CdReCO₆ (P1̄, triclinic)
functional: r²SCAN, of the electrons alone, at long wavelengths
optical refractive index: 1.698
n_max − n_min: 0.129

NaOH·H₂O (Pna2₁, orthorhombic)
functional: r²SCAN, of the electrons alone, at long wavelengths
optical refractive index: 1.487
n_max − n_min: 0.045

Pt₄Ge₃As₂Se₃ (R3, rhombohedral)
functional: r²SCAN, of the electrons alone, at long wavelengths
optical refractive index: 4.560
n_max − n_min: 0.004

BaLa₂MgO₅ (I4/mcm, tetragonal)
functional: r²SCAN, of the electrons alone, at long wavelengths
optical refractive index: 2.057
n_max − n_min: 0.085

K₃InF₆ (R3̄, rhombohedral)
functional: r²SCAN, of the electrons alone, at long wavelengths
optical refractive index: 1.397
n_max − n_min: 0.001

MoSi₂O₇ (C2, monoclinic)
functional: r²SCAN, of the electrons alone, at long wavelengths
optical refractive index: 1.591
n_max − n_min: 0.071

strontium thiocyanate (Sr(SCN)₂) (C2/c, monoclinic)
functional: r²SCAN, of the electrons alone, at long wavelengths
optical refractive index: 1.802
n_max − n_min: 0.473

CuScSe2 (C2/m)
functional: r²SCAN, of the electrons alone, at long wavelengths
optical refractive index: 3.203
n_max − n_min: 0.070

NdTiO₂N (P2₁2₁2₁, orthorhombic)
functional: r²SCAN, of the electrons alone, at long wavelengths
optical refractive index: 2.671
n_max − n_min: 0.318

CaV2O6 (C2/m)
functional: r²SCAN, of the electrons alone
optical refractive index: 1.934
n_max − n_min: 0.247

SnSiF₆ (P1, triclinic)
functional: r²SCAN, of the electrons alone, at long wavelengths
optical refractive index: 1.567
n_max − n_min: 0.046

LiMgF₃ (R3̄, rhombohedral)
functional: PBEsol, of the electrons alone, at long wavelengths
optical refractive index: 1.420
n_max − n_min: 0.003

Ca₈Si₁₉O₄₀F₁₂ (P1, triclinic)
functional: r²SCAN, of the electrons alone, at long wavelengths
optical refractive index: 1.505
n_max − n_min: 0.010

BAsO4 (P-43n)
functional: r²SCAN, of the electrons alone, at long wavelengths
optical refractive index: 1.563
n_max − n_min: 0.000
experiment: BAsO4 (tetragonal, I-4): refractive index 1.68 (at 589 nm)

TlNdS₂ (Fd3̄m, cubic)
functional: r²SCAN, of the electrons alone, at long wavelengths
optical refractive index: 2.592
n_max − n_min: 0.000

Na2Li7As3 (I4/mmm)
functional: PBEsol, of the electrons alone, at long wavelengths
optical refractive index: 2.854
n_max − n_min: 0.006

Na₃(SeO₃)F (R3m, rhombohedral)
functional: r²SCAN, of the electrons alone, at long wavelengths
optical refractive index: 1.525
n_max − n_min: 0.060

(H₃O)LiSeO₄ (P1, triclinic)
functional: r²SCAN, of the electrons alone, at long wavelengths
optical refractive index: 1.533
n_max − n_min: 0.039

Cs₂CaHfO₄ (P2₁/m, monoclinic)
functional: r²SCAN, of the electrons alone, at long wavelengths
optical refractive index: 1.753
n_max − n_min: 0.037

ZnHf(CN₂)₃ (P6̄c2, hexagonal)
functional: r²SCAN, of the electrons alone, at long wavelengths
optical refractive index: 2.053
n_max − n_min: 0.854

Ba₃Lu₄(PO₄)₆ (P2₁, monoclinic)
functional: r²SCAN, of the electrons alone, at long wavelengths
optical refractive index: 1.685
n_max − n_min: 0.011

Li₂Pb₂Te₃ (R3̄m, rhombohedral)
functional: r²SCAN, of the electrons alone, at long wavelengths
optical refractive index: 3.395
n_max − n_min: 0.405

neodymium dititanate pyrochlore
functional: r²SCAN, of the electrons alone, at long wavelengths
optical refractive index: 2.354
n_max − n_min: 0.000

Ho2Ge2O7 (P41212)
functional: r²SCAN, of the electrons alone, at long wavelengths
optical refractive index: 1.872
n_max − n_min: 0.012

CsKLa2O4 (Pm)
functional: PBEsol, of the electrons alone
optical refractive index: 1.998
n_max − n_min: 0.116

GaAl₃O₆ (Pna2₁, orthorhombic)
functional: r²SCAN, of the electrons alone, at long wavelengths
optical refractive index: 1.794
n_max − n_min: 0.009

WOBr3 (C2/m)
functional: r²SCAN, of the electrons alone, at long wavelengths
optical refractive index: 2.370
n_max − n_min: 0.572

LiCdInO3 (C2/m)
functional: r²SCAN, of the electrons alone
optical refractive index: 2.089
n_max − n_min: 0.081

BeSiF₆ (Imm2, orthorhombic)
functional: r²SCAN, of the electrons alone, at long wavelengths
optical refractive index: 1.362
n_max − n_min: 0.009

K3(CO3)F (R-3c)
functional: r²SCAN, of the electrons alone, at long wavelengths
optical refractive index: 1.484
n_max − n_min: 0.087

NaCaAs (P4/nmm, tetragonal)
functional: r²SCAN, of the electrons alone, at long wavelengths
optical refractive index: 2.745
n_max − n_min: 0.050

Ra₂BiF₇ (Cm, monoclinic)
functional: r²SCAN, of the electrons alone, at long wavelengths
optical refractive index: 1.607
n_max − n_min: 0.035